Relaxed structures from a DFT study of As on Al's site at the As core of the perfect 60° dislocation in AlAs (F-43m)

They can include metastable forms and reference structures, such as a clean host or a free molecule. Learned potentials proposed many of the starting structures, and made any amorphous part.

Carriers that the clean core traps (288 Al and 288 As atoms, charge +2), relaxed in r2SCAN:
576
Lattice="18.933 -19.7561 -0.9002 22.6942 19.7561 0.4501 0 0 16.0645" pbc="T T T"
As 24.812 -0.434 -0.247
As 23.014 -3.702 0.009
Al 18.317 -2.866 0.012
Al 25.326 -2.865 0.006
Al 23.186 -6.165 0.138
As 16.065 -3.731 0.121
As 10.993 -0.915 0.096
As 20.666 -16.868 0.206
Al 23.027 -16.026 0.206
As 23.2 -13.56 0.235
As 25.616 -10.27 0.228
Al 20.935 -9.45 0.221
As 20.875 -6.986 0.163
As 27.97 -6.91 0.193
Al 16.251 -6.187 0.238
Al 30.31 -5.984 0.249
As 30.358 -3.42 0.159
Al 16.139 -16.057 0.261
As 16.291 -13.601 0.322
Al 25.554 -12.758 0.255
Al 18.59 -12.746 0.261
As 18.63 -10.286 0.267
Al 27.958 -9.427 0.265
Al 11.621 -3.295 0.313
Al 14.061 -9.501 0.388
As 13.994 -7.064 0.405
Al 32.906 -2.76 0.448
As 11.776 -10.321 0.501
Al 9.448 -6.577 0.542
As 9.441 -4.213 0.557
As 40.505 -0.436 0.609
Al 35.985 0.43 0.639
As 7.109 -7.127 0.692
As 33.59 -0.364 0.698
Al 5.141 -2.865 0.836
As 36.528 2.849 0.775
Al 32.188 3.933 0.941
Al 34.488 7.021 0.892
As 5.659 -0.421 1.045
Al 7.98 0.441 1.015
As 32.168 6.333 0.994
Al 1.246 0.451 1.057
As 8.812 2.787 1.139
As 29.925 3.102 1.059
Al 29.821 10.222 1.085
Al 27.57 7.052 1.166
As 27.52 9.471 1.184
Al 11.335 3.52 1.315
As 11.318 6.042 1.266
As 25.314 6.174 1.295
Al 13.664 6.955 1.323
As 20.678 9.448 1.329
As 13.671 9.468 1.257
Al 16.023 10.286 1.317
Al 22.985 10.287 1.291
As 23.042 12.746 1.318
As 16.092 12.77 1.314
Al 18.454 13.572 1.349
Al 25.345 13.599 1.266
As 25.524 16.059 1.346
Al 25.45 3.731 1.361
As 18.406 6.157 1.381
Al 20.719 6.986 1.363
As 18.668 16.036 1.407
Al 21.046 16.887 1.41
As 16.239 2.854 1.465
As 23.205 2.854 1.469
Al 18.56 3.694 1.477
As 14.317 -0.491 1.722
As 21.343 -0.437 1.747
As 28.259 -0.367 1.744
Al 16.619 0.407 1.702
Al 23.611 0.421 1.721
As 19.505 -3.709 2.033
Al 21.79 -2.875 1.989
Al 30.255 0.912 2.01
As 26.617 -3.649 2.055
Al 14.88 -2.91 2.103
Al 28.965 -2.761 2.101
Al 19.551 -16.029 2.223
Al 22.048 -12.732 2.243
As 22.104 -10.265 2.231
Al 24.432 -9.446 2.227
As 17.413 -7.007 2.238
As 24.398 -6.969 2.16
Al 19.698 -6.166 2.164
Al 26.726 -6.128 2.18
As 9.64 -0.945 2.199
As 17.225 -16.901 2.257
As 19.724 -13.57 2.263
Al 15.191 -12.75 2.342
As 29.121 -10.3 2.293
Al 17.486 -9.461 2.28
As 31.484 -6.876 2.284
As 15.203 -10.31 2.376
Al 12.833 -6.271 2.424
Al 33.87 -6.129 2.418
As 12.679 -3.821 2.427
Al 10.625 -9.562 2.533
As 34.042 -3.65 2.463
Al 36.483 -2.865 2.519
As 10.582 -7.152 2.588
Al 8.559 -3.222 2.556
As 37.047 -0.442 2.636
Al 39.422 0.422 2.623
Al 6.064 -6.222 2.717
Al 32.664 0.689 2.745
As 6.211 -3.769 2.777
Al 35.521 3.774 2.802
As 33.228 3.058 2.924
As 35.593 6.2 2.881
Al 31.028 7.09 3.024
As 2.35 -0.406 3.059
Al 4.737 0.449 3.113
As 5.241 2.885 3.115
Al 28.773 3.893 3.096
As 30.989 9.5 3.08
Al 7.653 3.657 3.15
As 7.786 6.139 3.175
As 28.735 6.302 3.157
Al 26.413 10.31 3.209
Al 12.511 10.353 3.246
Al 10.153 6.941 3.253
Al 24.172 7.01 3.309
As 17.198 9.461 3.332
As 24.127 9.462 3.29
Al 19.53 10.28 3.339
As 26.453 12.756 3.251
Al 21.932 13.584 3.339
As 12.666 2.809 3.365
As 26.602 2.902 3.371
Al 15.017 3.687 3.44
As 14.889 6.161 3.352
As 21.887 6.163 3.374
Al 17.226 6.988 3.379
As 19.601 12.745 3.352
As 22.153 16.044 3.406
Al 24.491 16.92 3.383
As 19.761 2.866 3.507
Al 22.046 3.707 3.465
As 17.863 -0.43 3.73
Al 13.129 0.395 3.683
Al 20.144 0.421 3.716
Al 27.04 0.492 3.706
As 24.812 -0.432 3.769
As 23.014 -3.701 4.023
Al 18.317 -2.866 4.015
Al 25.326 -2.863 4.022
As 16.066 -3.736 4.111
As 20.672 -16.867 4.221
Al 23.036 -16.022 4.224
As 25.619 -10.267 4.245
Al 20.936 -9.449 4.237
As 20.876 -6.985 4.178
As 27.971 -6.907 4.211
Al 16.255 -6.19 4.244
Al 23.187 -6.164 4.154
As 30.358 -3.418 4.176
As 10.901 -0.597 4.216
Al 16.139 -16.054 4.276
As 16.291 -13.599 4.336
As 23.204 -13.557 4.251
Al 25.558 -12.756 4.275
Al 18.591 -12.744 4.277
As 18.631 -10.285 4.282
Al 27.959 -9.423 4.285
Al 30.311 -5.981 4.266
Al 14.064 -9.499 4.392
As 13.997 -7.064 4.399
As 11.779 -10.317 4.517
Al 11.55 -3.017 4.475
Al 32.907 -2.759 4.464
Al 9.429 -6.358 4.603
As 40.513 -0.434 4.619
As 7.124 -7.059 4.721
As 9.369 -3.939 4.697
As 33.591 -0.364 4.714
Al 35.984 0.431 4.654
Al 5.275 -2.828 4.832
As 36.528 2.851 4.791
Al 34.487 7.025 4.907
As 6.088 -0.441 4.974
Al 32.187 3.937 4.959
As 32.168 6.337 5.011
Al 1.258 0.448 5.063
As 8.931 2.837 5.15
As 29.924 3.106 5.077
Al 29.838 10.277 5.105
Al 8.686 0.395 5.2
Al 27.579 7.075 5.183
As 27.539 9.5 5.203
Al 11.401 3.58 5.338
As 11.346 6.086 5.285
As 25.324 6.187 5.312
Al 13.684 6.981 5.343
As 13.681 9.487 5.274
As 20.688 9.458 5.345
Al 16.032 10.297 5.334
Al 22.997 10.298 5.307
As 16.098 12.779 5.33
As 23.068 12.759 5.331
Al 25.376 13.617 5.278
As 25.622 16.075 5.342
Al 25.454 3.742 5.377
As 18.414 6.169 5.398
Al 20.727 6.996 5.38
Al 18.46 13.577 5.364
As 18.674 16.04 5.421
Al 21.053 16.889 5.421
As 16.253 2.868 5.483
As 23.21 2.862 5.486
Al 18.569 3.706 5.495
As 14.41 -0.49 5.666
Al 16.67 0.424 5.7
Al 23.613 0.426 5.737
As 21.344 -0.432 5.762
As 28.257 -0.365 5.761
As 19.503 -3.705 6.042
Al 21.788 -2.87 6.001
Al 30.254 0.914 6.025
As 26.616 -3.647 6.072
Al 14.909 -2.909 6.103
Al 28.964 -2.759 6.118
Al 19.553 -16.028 6.233
As 22.105 -10.265 6.247
Al 24.433 -9.445 6.244
As 17.414 -7.005 6.25
As 24.398 -6.968 6.176
Al 19.697 -6.163 6.177
Al 26.726 -6.126 6.198
As 17.227 -16.902 6.269
As 19.726 -13.569 6.277
Al 22.05 -12.732 6.259
As 29.123 -10.298 6.312
Al 17.487 -9.459 6.293
As 31.484 -6.874 6.301
Al 15.191 -12.747 6.355
As 15.203 -10.306 6.384
Al 12.849 -6.276 6.416
Al 33.871 -6.128 6.434
As 12.725 -3.843 6.415
Al 10.62 -9.533 6.531
As 34.043 -3.65 6.478
Al 36.483 -2.865 6.531
As 10.584 -7.117 6.58
As 37.048 -0.443 6.648
Al 39.423 0.422 6.629
Al 6.045 -6.219 6.76
Al 8.429 -3.096 6.806
Al 32.663 0.689 6.76
Al 35.521 3.775 6.816
As 6.129 -3.776 6.867
As 33.228 3.058 6.938
As 35.594 6.202 6.894
As 2.436 -0.412 7.013
Al 4.868 0.419 6.997
Al 31.028 7.101 7.038
As 5.279 2.87 7.104
Al 28.773 3.899 7.113
As 30.991 9.513 7.092
Al 7.688 3.646 7.171
As 7.797 6.134 7.183
As 28.737 6.309 7.173
Al 26.41 10.312 7.229
As 9.06 -0.747 7.26
Al 10.16 6.942 7.276
Al 24.173 7.011 7.325
As 17.2 9.462 7.348
As 24.126 9.462 7.308
Al 12.512 10.355 7.266
As 26.44 12.753 7.279
Al 21.941 13.588 7.347
As 12.673 2.766 7.37
As 26.603 2.906 7.388
As 14.891 6.155 7.369
As 21.889 6.165 7.391
Al 17.225 6.988 7.396
Al 19.533 10.282 7.354
As 19.608 12.748 7.365
As 22.179 16.047 7.404
Al 24.529 16.921 7.36
As 19.763 2.868 7.525
Al 15.005 3.676 7.458
Al 22.047 3.71 7.482
Al 13.174 0.318 7.597
Al 20.148 0.423 7.736
Al 27.038 0.495 7.723
As 17.87 -0.427 7.751
As 24.81 -0.428 7.787
As 23.012 -3.697 8.038
Al 18.323 -2.863 8.03
Al 25.325 -2.86 8.038
As 16.077 -3.736 8.125
As 20.682 -16.874 8.223
Al 23.049 -16.042 8.218
As 20.875 -6.982 8.192
As 27.97 -6.908 8.228
Al 23.185 -6.161 8.168
As 30.357 -3.418 8.192
Al 16.14 -16.057 8.287
As 16.293 -13.602 8.346
As 23.208 -13.571 8.258
Al 25.56 -12.763 8.283
Al 18.591 -12.744 8.291
As 18.632 -10.284 8.296
As 25.618 -10.272 8.259
Al 20.936 -9.447 8.251
Al 27.959 -9.425 8.303
Al 16.258 -6.187 8.257
Al 30.31 -5.982 8.283
Al 14.065 -9.499 8.403
As 14.002 -7.066 8.405
As 11.776 -10.307 8.515
Al 11.641 -3.047 8.464
Al 32.907 -2.76 8.479
As 11.177 -0.669 8.46
Al 9.453 -6.397 8.63
As 40.536 -0.437 8.609
As 7.135 -7.068 8.742
As 9.459 -4.009 8.749
As 33.59 -0.365 8.728
Al 35.985 0.428 8.665
As 36.53 2.846 8.802
Al 5.162 -2.84 8.902
Al 34.486 7.033 8.915
Al 1.293 0.44 9.025
Al 32.188 3.938 8.972
As 32.168 6.339 9.023
As 5.776 -0.425 9.102
As 29.926 3.105 9.09
Al 29.838 10.272 9.123
Al 8.181 0.385 9.195
As 8.863 2.783 9.191
Al 27.578 7.073 9.2
As 27.538 9.497 9.22
Al 11.361 3.497 9.337
As 11.332 6.033 9.296
As 25.322 6.186 9.328
As 13.675 9.472 9.29
Al 16.025 10.289 9.348
Al 22.989 10.292 9.324
As 16.096 12.773 9.345
Al 25.351 13.607 9.303
Al 25.452 3.741 9.394
As 18.41 6.164 9.415
Al 13.666 6.957 9.355
Al 20.722 6.991 9.396
As 20.682 9.453 9.362
As 23.048 12.751 9.351
Al 18.459 13.574 9.375
As 18.679 16.038 9.428
As 25.541 16.065 9.381
Al 21.061 16.888 9.417
As 16.247 2.858 9.5
As 23.208 2.861 9.503
Al 18.561 3.701 9.511
As 14.419 -0.507 9.687
Al 16.667 0.413 9.727
As 21.339 -0.431 9.786
As 28.258 -0.364 9.777
Al 23.609 0.426 9.757
Al 21.79 -2.87 10.019
Al 30.255 0.914 10.043
As 19.507 -3.704 10.059
As 26.614 -3.647 10.088
Al 14.923 -2.913 10.125
Al 28.964 -2.759 10.134
Al 19.556 -16.036 10.239
As 24.395 -6.968 10.191
Al 19.699 -6.162 10.194
Al 26.724 -6.126 10.214
As 17.229 -16.904 10.281
As 19.725 -13.574 10.289
Al 22.05 -12.737 10.265
As 22.102 -10.268 10.26
As 29.122 -10.312 10.326
Al 17.488 -9.46 10.308
Al 24.43 -9.445 10.256
As 17.416 -7.005 10.265
As 31.484 -6.88 10.316
Al 15.195 -12.757 10.366
As 15.209 -10.319 10.39
Al 12.864 -6.305 10.438
Al 33.87 -6.132 10.448
As 12.757 -3.886 10.435
Al 10.628 -9.565 10.549
As 34.045 -3.652 10.491
Al 36.488 -2.867 10.542
As 10.603 -7.16 10.604
Al 39.436 0.418 10.627
As 37.057 -0.445 10.656
Al 6.043 -6.23 10.771
Al 8.442 -3.118 10.789
Al 32.666 0.687 10.775
Al 35.524 3.769 10.826
As 6.134 -3.79 10.877
As 35.596 6.195 10.897
As 33.23 3.056 10.951
As 2.3 -0.41 11.065
Al 4.657 0.458 11.082
As 5.241 2.881 11.137
Al 28.772 3.894 11.127
Al 31.027 7.09 11.053
As 30.992 9.5 11.108
As 9.044 -0.753 11.17
Al 7.662 3.655 11.183
As 7.783 6.138 11.203
As 28.735 6.303 11.189
Al 26.406 10.306 11.244
Al 10.155 6.921 11.281
Al 24.169 7.007 11.342
As 24.121 9.457 11.324
Al 12.508 10.347 11.279
As 26.436 12.747 11.294
As 12.654 2.74 11.382
As 26.601 2.902 11.403
As 14.879 6.14 11.383
As 21.884 6.16 11.408
Al 17.214 6.977 11.411
As 17.19 9.452 11.364
Al 19.522 10.273 11.37
As 19.591 12.739 11.382
Al 21.919 13.579 11.366
As 22.129 16.04 11.429
Al 24.459 16.915 11.397
As 19.756 2.864 11.542
Al 14.987 3.659 11.468
Al 22.041 3.705 11.499
Al 13.132 0.291 11.598
Al 27.037 0.491 11.739
As 17.856 -0.431 11.785
As 24.808 -0.432 11.804
Al 20.137 0.42 11.762
As 16.09 -3.737 12.149
As 23.01 -3.7 12.057
Al 18.332 -2.865 12.052
Al 25.323 -2.863 12.055
As 20.663 -16.869 12.247
Al 23.024 -16.02 12.24
As 20.872 -6.985 12.211
As 27.97 -6.91 12.242
Al 23.183 -6.164 12.186
As 30.36 -3.419 12.207
Al 16.143 -16.058 12.305
As 23.198 -13.555 12.278
Al 25.551 -12.751 12.297
Al 18.591 -12.747 12.307
As 18.627 -10.285 12.314
As 25.615 -10.264 12.275
Al 20.933 -9.45 12.267
Al 27.959 -9.428 12.314
Al 16.266 -6.191 12.277
Al 30.311 -5.984 12.297
As 16.29 -13.6 12.367
Al 14.078 -9.533 12.416
As 14.026 -7.109 12.411
Al 11.631 -3.063 12.442
As 11.791 -10.348 12.522
Al 32.912 -2.76 12.494
As 11.127 -0.682 12.491
Al 9.453 -6.43 12.632
As 40.484 -0.438 12.643
As 9.456 -4.039 12.736
As 33.601 -0.366 12.742
Al 35.997 0.428 12.679
As 7.131 -7.087 12.751
As 36.53 2.85 12.819
Al 5.132 -2.856 12.891
Al 34.492 7.001 12.926
Al 32.187 3.929 12.987
As 32.168 6.327 13.037
As 5.7 -0.432 13.102
Al 8.099 0.357 13.075
Al 1.212 0.454 13.075
As 29.924 3.098 13.104
Al 29.836 10.254 13.136
As 8.83 2.753 13.198
Al 27.575 7.064 13.214
As 27.534 9.487 13.235
Al 11.327 3.474 13.335
As 11.322 6.015 13.312
As 25.319 6.18 13.343
As 13.669 9.461 13.305
Al 22.98 10.285 13.339
Al 25.338 13.597 13.314
Al 25.451 3.735 13.409
As 18.4 6.153 13.43
Al 13.657 6.945 13.368
Al 20.714 6.983 13.412
As 20.673 9.445 13.377
Al 16.019 10.281 13.365
As 23.036 12.744 13.365
As 16.088 12.766 13.362
Al 18.449 13.569 13.395
As 25.515 16.055 13.391
Al 21.033 16.884 13.449
As 16.229 2.846 13.515
As 23.207 2.856 13.518
Al 18.549 3.69 13.527
As 18.66 16.033 13.451
As 14.345 -0.513 13.751
As 21.337 -0.435 13.804
As 28.258 -0.368 13.791
Al 16.624 0.399 13.754
Al 23.607 0.422 13.774
Al 21.788 -2.874 14.04
Al 30.259 0.905 14.047
As 19.502 -3.706 14.087
As 26.616 -3.65 14.103
Al 14.935 -2.914 14.146
Al 28.965 -2.762 14.149
As 24.395 -6.969 14.208
Al 19.696 -6.164 14.215
Al 26.725 -6.129 14.228
As 17.225 -16.903 14.304
Al 19.55 -16.032 14.267
As 19.723 -13.571 14.31
Al 22.047 -12.733 14.29
As 22.101 -10.266 14.279
As 29.12 -10.312 14.34
Al 17.484 -9.459 14.33
Al 24.43 -9.446 14.275
As 17.41 -7.003 14.293
As 31.482 -6.881 14.332
Al 15.191 -12.751 14.392
As 15.201 -10.31 14.429
Al 12.878 -6.363 14.432
As 12.789 -3.948 14.376
Al 10.635 -9.619 14.548
Al 33.867 -6.133 14.466
As 34.041 -3.653 14.512
As 10.62 -7.225 14.581
Al 36.481 -2.867 14.567
Al 8.379 -3.208 14.744
As 37.047 -0.444 14.685
Al 39.421 0.42 14.67
Al 6.025 -6.266 14.776
Al 32.669 0.686 14.787
Al 35.523 3.771 14.849
As 6.077 -3.827 14.871
As 35.593 6.198 14.927
As 33.229 3.056 14.97
As 8.792 -0.793 15.119
As 2.277 -0.408 15.084
Al 4.625 0.472 15.089
Al 28.771 3.885 15.143
Al 31.025 7.075 15.067
As 30.989 9.481 15.121
As 5.223 2.888 15.151
Al 7.639 3.662 15.178
As 7.776 6.142 15.213
As 28.732 6.292 15.204
Al 10.148 6.924 15.29
As 24.112 9.449 15.338
Al 12.507 10.346 15.294
Al 26.397 10.291 15.257
As 26.418 12.73 15.305
As 12.622 2.752 15.418
As 26.599 2.897 15.419
As 14.871 6.134 15.399
As 21.88 6.155 15.422
Al 17.211 6.972 15.427
Al 24.165 6.999 15.356
As 17.188 9.447 15.38
Al 19.521 10.27 15.387
As 19.59 12.737 15.4
Al 21.918 13.577 15.385
As 22.128 16.038 15.449
Al 24.458 16.914 15.417
Al 14.986 3.655 15.489
Al 22.04 3.7 15.513
As 19.754 2.859 15.554
Al 13.149 0.352 15.711
As 17.842 -0.433 15.8
Al 20.129 0.416 15.776
Al 27.04 0.489 15.754
